DFT-LDA run on SrTiO3 (perovskite, 4 f.u.) with Zn-for-Ti substitution (×1) and O vacancy (×1), minimum-energy configuration among those sampled, fully optimized, Cm symmetry, a ≤ b ≤ c in pseudocubic notation (remark: not checked against measurements; omits the quantum motion that keeps real SrTiO3 non-polar; includes local shifts around the defects) finished: average Ti polar off-centering along a = 0.031 Å, mean polar off-centring of titanium along the b axis = 0.000 Å, mean polar off-centring of titanium along the c axis = 0.140 Å
r2SCAN+rVV10 run on SrTiO3 crystallized in a perovskite lattice, (111) film clamped to the lattice of SrMoO3, space group Cc, pseudocubic axes a ≤ b ≤ c (remark: not checked against measurements; functionals give different space groups; omits the quantum motion that keeps real SrTiO3 non-polar) finished: average Ti polar off-centering along a = 0.083 Å, mean polar off-centring of titanium along the b axis = 0.068 Å, mean polar off-centring of titanium along the c axis = 0.065 Å
DFT-LDA run on Sr-doped anatase TiO2 with 1 Sr on the Ti sublattice and 2 H at interstitial sites per 16 f.u., most stable configuration found, fully relaxed cell, C2 symmetry, ideal anatase axes with a ≤ b (remark: not checked against measurements; includes local shifts around the defects) finished: average Ti polar off-centering along a = 0.018 Å, mean polar off-centring of titanium along the b axis = 0.018 Å, mean polar off-centring of titanium along the c axis = 0.000 Å, ionic contribution to the polarization based on formal charges = 2.1 μC/cm²
DFT (PBEsol) run on SrTiO3 crystallized in a perovskite lattice, (110) film clamped to the lattice of BaSnO3, space group Cc, pseudocubic axes a ≤ b (remark: not checked against measurements; omits the quantum motion that keeps real SrTiO3 non-polar) finished: average Ti polar off-centering along a = 0.135 Å, mean polar off-centring of titanium along the b axis = 0.135 Å, mean polar off-centring of titanium along the c axis = 0.200 Å
DFT-LDA run on perovskite-type SrTiO3 in which lanthanum replaces 1 of the strontium atoms and aluminum replaces 1 of the titanium atoms in 4 formula units, lowest arrangement found, (001) film clamped to the lattice of SrMoO3, space group P1, pseudocubic axes a ≤ b (remark: not checked against measurements; for one orientation of the dopants; omits the quantum motion that keeps real SrTiO3 non-polar; includes local shifts around the defects) finished: average Ti polar off-centering along a = 0.040 Å, mean polar off-centring of titanium along the b axis = 0.048 Å, mean polar off-centring of titanium along the c axis = 0.006 Å
DFT (PBEsol) run on Ruddlesden-Popper Sr3Ti2O7 with 1 Sr replaced by Pb per 2 formula units, stress-free, space group P1, the ideal Ruddlesden-Popper cell's axes a ≤ b (remark: not checked against measurements; includes local shifts around the defects) finished: average Ti polar off-centering along a = 0.005 Å, mean polar off-centring of titanium along the b axis = 0.044 Å, mean polar off-centring of titanium along the c axis = 0.008 Å
DFT-LDA run on rutile TiO2 with 1 In for Ti and 1 F for O in 8 formula units, lowest arrangement found, stress-free, space group Cm, the ideal rutile cell's axes a ≤ b (remark: not checked against measurements; undoped rutile TiO2 comes out much too soft; includes local shifts around the defects) finished: average Ti polar off-centering along a = 0.009 Å, mean polar off-centring of titanium along the b axis = 0.009 Å, mean polar off-centring of titanium along the c axis = 0.009 Å, ionic contribution to the polarization based on formal charges = 3.0 μC/cm²
DFT-LDA run on rutile cell of 16 TiO2 formula units with 2 Ti replaced with Sc and 1 O atom removed, lowest-energy configuration in the search, zero-stress geometry, symmetry P1, a ≤ b along the parent rutile axes (remark: not checked against measurements; the rutile cell can't hold a distortion that may lower it; undoped rutile TiO2 comes out much too soft; includes local shifts around the defects) finished: average Ti polar off-centering along a = 0.028 Å, mean polar off-centring of titanium along the b axis = 0.029 Å, mean polar off-centring of titanium along the c axis = 0.005 Å
DFT (PBEsol) run on perovskite SrTiO3 with 6 Sn for Ti in 8 formula units, one quasi-random cell, stress-free, space group P21, pseudocubic axes a ≤ b ≤ c (remark: not checked against measurements; omits the quantum motion that keeps real SrTiO3 non-polar; includes local shifts around the defects) finished: average Ti polar off-centering along a = 0.000 Å, mean polar off-centring of titanium along the b axis = 0.000 Å, mean polar off-centring of titanium along the c axis = 0.117 Å, ionic contribution to the polarization based on formal charges = 5.0 μC/cm²
DFT (PBEsol) run on rutile-phase TiO2 containing 1 Be and 2 Ta in place of Ti atoms per 8 formula units, space group Cm, lowest-energy configuration sampled, fully relaxed at zero pressure, a ≤ b in the parent rutile frame (remark: not checked against measurements; the rutile cell is partly reconstructed; undoped rutile TiO2 comes out much too soft; includes local shifts around the defects) finished: average Ti polar off-centering along a = 0.026 Å, mean polar off-centring of titanium along the b axis = 0.028 Å, mean polar off-centring of titanium along the c axis = 0.000 Å
r2SCAN+rVV10 run on rutile cell of 8 TiO2 formula units with 2 Ti replaced with Al and 1 O atom removed, lowest arrangement found, (100) film at 0% biaxial strain, space group Cm, the ideal rutile cell's axes (remark: not checked against measurements; undoped rutile TiO2 comes out much too soft; includes local shifts around the defects) finished: average Ti polar off-centering along a = 0.038 Å, mean polar off-centring of titanium along the b axis = 0.038 Å, mean polar off-centring of titanium along the c axis = 0.042 Å, ionic contribution to the polarization based on formal charges = 12.4 μC/cm²
DFT-LDA run on SrTiO3 crystallized in a perovskite lattice, (111) film at +1% biaxial strain, space group Cc, pseudocubic axes a ≤ b ≤ c (remark: not checked against measurements; functionals disagree on how polar it is; omits the quantum motion that keeps real SrTiO3 non-polar) finished: average Ti polar off-centering along a = 0.028 Å, mean polar off-centring of titanium along the b axis = 0.029 Å, mean polar off-centring of titanium along the c axis = 0.029 Å
DFT (PBEsol) run on rutile-type TiO2 with 2 substitutional Sr on the Ti sublattice and 2 vacancies on the O sublattice per 8-formula-unit cell, lowest-energy configuration in the search, zero-stress geometry, symmetry P1, a ≤ b along the parent rutile axes (remark: not checked against measurements; the rutile cell is probably only metastable; the rutile cell is partly reconstructed; functionals give different forms of the rutile cell; undoped rutile TiO2 comes out much too soft; includes local shifts around the defects) finished: average Ti polar off-centering along a = 0.051 Å, mean polar off-centring of titanium along the b axis = 0.016 Å, mean polar off-centring of titanium along the c axis = 0.058 Å, ionic contribution to the polarization based on formal charges = 22.1 μC/cm²
r2SCAN+rVV10 run on rutile TiO2, (111) film at +3% biaxial strain, space group Cc, the ideal rutile cell's axes a ≤ b (remark: not checked against measurements; functionals disagree on how polar it is; undoped rutile TiO2 comes out much too soft) finished: average Ti polar off-centering along a = 0.031 Å, mean polar off-centring of titanium along the b axis = 0.031 Å, mean polar off-centring of titanium along the c axis = 0.032 Å
DFT (PBEsol) run on rutile TiO2 with 2 Ti replaced by Al and 2 interstitial hydrogen in a supercell of 8 formula units, lowest-energy configuration in the search, zero-stress geometry, symmetry P1, a ≤ b along the parent rutile axes (remark: not checked against measurements; undoped rutile TiO2 comes out much too soft; includes local shifts around the defects) finished: average Ti polar off-centering along a = 0.034 Å, mean polar off-centring of titanium along the b axis = 0.014 Å, mean polar off-centring of titanium along the c axis = 0.033 Å, ionic contribution to the polarization based on formal charges = 6.3 μC/cm²
DFT-LDA run on rutile-type TiO2 with 2 substitutional Mg on the Ti sublattice and 2 vacancies on the O sublattice per 8-formula-unit cell, lowest-energy configuration in the search, zero-stress geometry, symmetry P1, a ≤ b along the parent rutile axes (remark: not checked against measurements; the rutile cell is probably only metastable; undoped rutile TiO2 comes out much too soft; includes local shifts around the defects) finished: average Ti polar off-centering along a = 0.121 Å, mean polar off-centring of titanium along the b axis = 0.034 Å, mean polar off-centring of titanium along the c axis = 0.059 Å, ionic contribution to the polarization based on formal charges = 16.2 μC/cm²
DFT-LDA run on anatase TiO2 with 2 Nd for Ti and 1 O vacancy in 16 formula units, lowest arrangement found, stress-free, space group P1, the ideal anatase cell's axes a ≤ b (remark: not checked against measurements; includes local shifts around the defects) finished: average Ti polar off-centering along a = 0.021 Å, mean polar off-centring of titanium along the b axis = 0.003 Å, mean polar off-centring of titanium along the c axis = 0.040 Å
DFT (PBEsol) run on rutile cell of 8 TiO2 formula units with 2 Ti replaced with Y and 1 O atom removed, most stable configuration found, (101)-oriented film pseudomorphic on MoO2, P1 symmetry, axes of the ideal rutile cell (remark: not checked against measurements; undoped rutile TiO2 comes out much too soft; includes local shifts around the defects) finished: average Ti polar off-centering along a = 0.081 Å, mean polar off-centring of titanium along the b axis = 0.087 Å, mean polar off-centring of titanium along the c axis = 0.001 Å, ionic contribution to the polarization based on formal charges = 10.1 μC/cm²
DFT-LDA run on anatase-type TiO2 containing 1 oxygen vacancy and 2 Ti-site Al for every 16 formula units, SQS, no configurational averaging, zero stress, space group: P1, axes: ideal anatase cell, a ≤ b (remark: not checked against measurements; includes local shifts around the defects) finished: average Ti polar off-centering along a = 0.009 Å, mean polar off-centring of titanium along the b axis = 0.024 Å, mean polar off-centring of titanium along the c axis = 0.023 Å, ionic contribution to the polarization based on formal charges = 4.6 μC/cm²
DFT (PBEsol) run on perovskite-type SrTiO3 in which lanthanum replaces 2 of the strontium atoms and aluminum replaces 2 of the titanium atoms in 8 formula units, stress-free SQS, one configuration, sp. gr. Cm, pseudocubic c ≥ b ≥ a (remark: not checked against measurements; functionals disagree on whether it's polar; omits the quantum motion that keeps real SrTiO3 non-polar; includes local shifts around the defects) finished: average Ti polar off-centering along a = 0.014 Å, mean polar off-centring of titanium along the b axis = 0.002 Å, mean polar off-centring of titanium along the c axis = 0.002 Å
r2SCAN+rVV10 run on Zn-doped anatase TiO2 with 1 Zn on the Ti sublattice and 2 H at interstitial sites per 8 f.u., most stable configuration found, fully relaxed cell, P1 symmetry, ideal anatase axes with a ≤ b (remark: not checked against measurements; includes local shifts around the defects) finished: average Ti polar off-centering along a = 0.031 Å, mean polar off-centring of titanium along the b axis = 0.008 Å, mean polar off-centring of titanium along the c axis = 0.001 Å
DFT (PBEsol) run on anatase-phase TiO2/ZrO2 superlattice with (001) interfaces, 1 and 1 cation planes in turn, stress-free, space group C2, the ideal anatase cell's axes a ≤ b (remark: not checked against measurements) finished: average Ti polar off-centering along a = 0.116 Å, mean polar off-centring of titanium along the b axis = 0.116 Å, mean polar off-centring of titanium along the c axis = 0.000 Å
r2SCAN+rVV10 run on rutile cell of 16 TiO2 formula units with 2 Ti replaced with Al and 1 O atom removed, most stable configuration found, (101)-oriented film pseudomorphic on MoO2, P1 symmetry, axes of the ideal rutile cell (remark: not checked against measurements; the rutile cell can't hold a distortion that may lower it; for one orientation of the dopants; undoped rutile TiO2 comes out much too soft; includes local shifts around the defects) finished: average Ti polar off-centering along a = 0.007 Å, mean polar off-centring of titanium along the b axis = 0.013 Å, mean polar off-centring of titanium along the c axis = 0.045 Å
r2SCAN+rVV10 run on anatase-type TiO2 containing 1 oxygen vacancy and 2 Ti-site La for every 8 formula units, most stable configuration found, fully relaxed cell, P1 symmetry, ideal anatase axes with a ≤ b (remark: not checked against measurements; the anatase cell is probably only metastable; the anatase cell is partly reconstructed; an anion lies between two sites, so this means little; includes local shifts around the defects) finished: average Ti polar off-centering along a = 0.001 Å, mean polar off-centring of titanium along the b axis = 0.099 Å, mean polar off-centring of titanium along the c axis = 0.145 Å, ionic contribution to the polarization based on formal charges = 26.1 μC/cm²
r2SCAN+rVV10 run on TiO2:Hf (rutile, 1 Hf_Ti in 8 f.u.), commensurately strained (101) thin film on MoO2, film space group P1, in the ideal rutile frame (remark: not checked against measurements; for one orientation of the dopants; undoped rutile TiO2 comes out much too soft; includes local shifts around the defects) finished: average Ti polar off-centering along a = 0.025 Å, mean polar off-centring of titanium along the b axis = 0.029 Å, mean polar off-centring of titanium along the c axis = 0.007 Å
DFT (PBEsol) run on anatase-type TiO2 containing 1 oxygen vacancy and 2 Ti-site Gd for every 8 formula units, most stable configuration found, fully relaxed cell, P1 symmetry, ideal anatase axes with a ≤ b (remark: not checked against measurements; the anatase cell is probably only metastable; the anatase cell is partly reconstructed; an anion lies between two sites, so this means little; includes local shifts around the defects) finished: average Ti polar off-centering along a = 0.080 Å, mean polar off-centring of titanium along the b axis = 0.023 Å, mean polar off-centring of titanium along the c axis = 0.003 Å, ionic contribution to the polarization based on formal charges = 6.6 μC/cm²
DFT (PBEsol) run on rutile TiO2 with 1 Mg for Ti and 1 O vacancy in 8 formula units, lowest arrangement found, (001) film at -2% biaxial strain, space group Cm, the ideal rutile cell's axes a ≤ b (remark: not checked against measurements; undoped rutile TiO2 comes out much too soft; includes local shifts around the defects) finished: average Ti polar off-centering along a = 0.006 Å, mean polar off-centring of titanium along the b axis = 0.006 Å, mean polar off-centring of titanium along the c axis = 0.103 Å
DFT (PBEsol) run on rutile TiO2 with 2 Sc for Ti and 1 O vacancy in 8 formula units, lowest arrangement found, (110) film at -2% biaxial strain, space group Imm2, the ideal rutile cell's axes a ≤ b (remark: not checked against measurements; for one orientation of the dopants; undoped rutile TiO2 comes out much too soft; includes local shifts around the defects) finished: average Ti polar off-centering along a = 0.076 Å, mean polar off-centring of titanium along the b axis = 0.076 Å, mean polar off-centring of titanium along the c axis = 0.000 Å, ionic contribution to the polarization based on formal charges = 10.1 μC/cm²
DFT-LDA run on perovskite SrTiO3 with 2 Ga for Ti and 1 O vacancy in 8 formula units, lowest arrangement found, stress-free, space group Pmm2, pseudocubic axes a ≤ b ≤ c (remark: not checked against measurements; omits the quantum motion that keeps real SrTiO3 non-polar; includes local shifts around the defects) finished: average Ti polar off-centering along a = 0.023 Å, mean polar off-centring of titanium along the b axis = 0.000 Å, mean polar off-centring of titanium along the c axis = 0.000 Å
r2SCAN+rVV10 run on SrTiO3 (perovskite, 4 f.u.) with In-for-Ti substitution (×2) and O vacancy (×1), minimum-energy configuration among those sampled, fully optimized, Cm symmetry, a ≤ b ≤ c in pseudocubic notation (remark: not checked against measurements; omits the quantum motion that keeps real SrTiO3 non-polar; includes local shifts around the defects) finished: average Ti polar off-centering along a = 0.000 Å, mean polar off-centring of titanium along the b axis = 0.116 Å, mean polar off-centring of titanium along the c axis = 0.211 Å, ionic contribution to the polarization based on formal charges = 24.3 μC/cm²
r2SCAN+rVV10 run on perovskite SrTiO3 with 4 Hf for Ti in 8 formula units, one quasi-random cell, stress-free, space group Cc, pseudocubic axes a ≤ b ≤ c (remark: not checked against measurements; omits the quantum motion that keeps real SrTiO3 non-polar; includes local shifts around the defects) finished: average Ti polar off-centering along a = 0.035 Å, mean polar off-centring of titanium along the b axis = 0.067 Å, mean polar off-centring of titanium along the c axis = 0.067 Å
r2SCAN+rVV10 run on rutile-type TiO2 with 2 substitutional Zn on the Ti sublattice and 2 vacancies on the O sublattice per 8-formula-unit cell, lowest-energy configuration in the search, zero-stress geometry, symmetry P1, a ≤ b along the parent rutile axes (remark: not checked against measurements; the rutile cell is probably only metastable; undoped rutile TiO2 comes out much too soft; includes local shifts around the defects) finished: average Ti polar off-centering along a = 0.001 Å, mean polar off-centring of titanium along the b axis = 0.113 Å, mean polar off-centring of titanium along the c axis = 0.131 Å